Simulation summary

At the rev-vdW-DF2 level, OOH on C2H5-precovered Ru(0001) (5.9 C2H5/nm²) (slab cell with a surface area of 1.02 nm²) (remark: this method missed its lab check on clean surfaces; an adsorbed state may be short-lived; a bond is so stretched that an adsorbate may be little more than its pieces; includes a transfer of charge that depends on the cell, and is probably overstated) shows a change in adsorption energy from the clean surface (positive if weaker) of 0.72 eV.
According to RPBE//rev-vdW-DF2, COOH(ads) on Rh(111) with an initial acetylacetonate coverage of 1.3 per nm² (1.57 nm² cell, acac: acetylacetonate) (remark: the same calculation in rev-vdW-DF2 missed its lab check on clean surfaces; the clean surface's cell may differ in width) has a change in adsorption energy from the clean surface (positive if weaker) of -0.11 eV.
According to r²SCAN+rVV10//rev-vdW-DF2, Al(CH3)2 adsorbed on Al/Sc-terminated Al3Sc(111) precovered with 2.5 (MeCp) per nm² (slab cell with a surface area of 2.03 nm²) (remark: the same calculation in rev-vdW-DF2 missed its lab check on clean surfaces; the surface itself rearranges; may include a further rebuilding of the surface; the clean surface's cell may differ in width) has a change in adsorption energy from the clean surface (positive if weaker) of 0.45 eV.
According to RPBE//rev-vdW-DF2, Al(CH3)2 adsorbed on Al-terminated RuAl(100) precovered with 14.9 F per nm² (1.07 nm² cell) (remark: the same calculation in rev-vdW-DF2 missed its lab check on clean surfaces; the surface itself rearranges; it binds differently on the clean surface) has a change in adsorption energy from the clean surface (positive if weaker) of -1.79 eV.
At the rev-vdW-DF2 level, Cl-precovered (10.3 atoms/nm²), Si-terminated C54-TiSi2(111) with adsorbed SiH3CH3 (slab cell with a surface area of 1.36 nm²) (remark: this method missed its lab check on clean surfaces; the surface itself rearranges; the layer rearranges into a lower form than its reference; may include a further rebuilding of the surface; it binds differently on the clean surface) shows a change in adsorption energy from the clean surface (positive if weaker) of 0.17 eV.
At the optB88-vdW//rev-vdW-DF2 level, Ni(CH2CHCH2)Cp adsorbed on Ni-terminated δ-Ni2Si(100) (axes b < a < c) precovered with 4.8 I per nm² (slab cell with a surface area of 1.05 nm²) (remark: the same calculation in rev-vdW-DF2 missed its lab check on clean surfaces; it binds differently on the clean surface) shows a change in adsorption energy from the clean surface (positive if weaker) of 2.05 eV.
According to optB88-vdW//rev-vdW-DF2, adsorbed Al(CH3)2Cl on the Al-terminated (001) surface of θ-CuAl2 with a hexafluoroacetylacetonate (hfac) precoverage of 2.2 per nm² (1.83 nm² cell, hfac: hexafluoroacetylacetonate) (remark: the same calculation in rev-vdW-DF2 missed its lab check on clean surfaces; the layer rearranges into a lower form than its reference; the layer has a lower arrangement that the search missed; the search may have missed a lower arrangement of the layer; the clean surface's cell may differ in width; it binds differently on the clean surface) has a change in adsorption energy from the clean surface (positive if weaker) of 0.27 eV.
According to optB88-vdW//rev-vdW-DF2, TaBr5/TaSi2(10-12) (Si-terminated, Si precoverage 11.8 nm⁻²) (slab cell with a surface area of 1.53 nm²) (remark: the same calculation in rev-vdW-DF2 missed its lab check on clean surfaces; an adsorbed state may be short-lived; the clean surface was searched harder than the layer) has a change in adsorption energy from the clean surface (positive if weaker) of 0.48 eV.
At the rev-vdW-DF2 level, atomic H adsorbed on Mo(321) precovered with 1.2 ethylbenzene per nm² (1.67 nm² cell, PhEt: ethylbenzene) (remark: this method missed its lab check on clean surfaces; the clean surface's cell may differ in width) shows a change in adsorption energy from the clean surface (positive if weaker) of -0.02 eV.
At the optB88-vdW//rev-vdW-DF2 level, SiHI2 adsorbed at 2.4 (CH3)3CN nm⁻² precoverage on the Si-terminated tetragonal MoSi2(112) surface (slab cell with a surface area of 1.65 nm²) (remark: the same calculation in rev-vdW-DF2 missed its lab check on clean surfaces; an adsorbed state may be short-lived; the clean surface's cell may differ in width) shows a change in adsorption energy from the clean surface (positive if weaker) of 0.44 eV.
At the rev-vdW-DF2 level, adsorbed SiH3SiHSiH3 on the mixed Ni/Si-terminated (111) surface of NiSi with an ethylcyclopentadienyl (EtCp) precoverage of 1.9 per nm² (slab cell with a surface area of 1.54 nm²) (remark: this method missed its lab check on clean surfaces; the clean surface's cell may differ in width) shows a change in adsorption energy from the clean surface (positive if weaker) of -0.02 eV.
At the RPBE//rev-vdW-DF2 level, Si2H6* on Si-terminated NbSi2(10-12) precovered by CH3* at 7.8 nm⁻² (slab cell with a surface area of 1.53 nm²) (remark: the same calculation in rev-vdW-DF2 missed its lab check on clean surfaces; the surface itself rearranges; an adsorbed state may be short-lived; it may split as it lands; may include a further rebuilding of the surface; it binds differently on the clean surface) shows a change in adsorption energy from the clean surface (positive if weaker) of 0.28 eV.